Calculated properties

Task: estimate the r²SCAN+rVV10 result for a 2D sheet of monoclinic MnPS3 (C2/m) (2-layer slab) (remark: not the ground state).
Answer: CBM depth below vacuum 4.88 eV

Q: What does LDA give for the (010) face of thortveitite-type V2Mn2O7 (12.8-Å-thick slab)?
A: The maximum local spin moment is 3.530 μ_B.